## non-crystalline In-Zn oxide of metal composition In:Zn = 2:1, In atom (bonded to 5 O; to 6 O without the defect; 2.37 Å from the defect) at an O vacancy holding one H (charge -1; as H on metal; the missing O was bonded to 4 In; nearest metals In at 1.7 Å, In at 2.4 Å, In at 2.5 Å, In at 2.5 Å and Zn at 2.8 Å)
HSE06 on r²SCAN geometries results
remark: such values missed their lab check, which had only other elements; a learned potential made the glass; it may ionize in a larger cell; metals trap two of the electrons, and in HSE06 such forms are almost never as stable as charge +1; includes a lasting rearrangement of the glass
QCC C_Q for In-115: -69 MHz

## amorphous In2O3, In atom (bonded to 6 O; 3.50 Å from the defect) at interstitial H (charge +1; as a hydroxyl; nearest metals In at 2.4 Å, In at 2.4 Å, In at 2.5 Å, In at 2.7 Å and In at 3.5 Å)
r²SCAN results
remark: such values missed their lab check, which had only other elements; a learned potential made the glass; the structure isn't a minimum in HSE06
QCC C_Q for In-115: -103 MHz
electric field gradient asymmetry parameter: 0.59

## non-crystalline In-Ga oxide of metal composition In:Ga = 2:1, In atom (bonded to 5 O; 3.33 Å from the defect) at an O vacancy holding one H (charge +1; as H on metal; the missing O was bonded to 2 In and 1 Ga; nearest metals Ga at 1.9 Å, In at 2.1 Å, In at 2.7 Å, In at 3.3 Å and In at 3.5 Å)
HSE06 on r²SCAN geometries results
remark: such values missed their lab check, which had only other elements; a learned potential made the glass
QCC C_Q for In-115: 149 MHz

## non-crystalline In-Zn oxide of metal composition In:Zn = 5:1, In atom (neighbours O at 2.05, 2.06, 2.15, 2.15 and 2.24 Å; nearest metal In at 3.20 Å; 2.44 Å from the defect) at an O vacancy (charge +2; the missing O was bonded to 2 In and 2 Zn; nearest metals Zn at 2.3 Å, In at 2.4 Å, In at 2.4 Å, Zn at 2.7 Å and In at 3.8 Å)
LAK on r²SCAN geometries results
remark: such values missed their lab check, which had only other elements; a learned potential made the glass
QCC C_Q for In-115: 355 MHz
electric field gradient asymmetry parameter: 0.74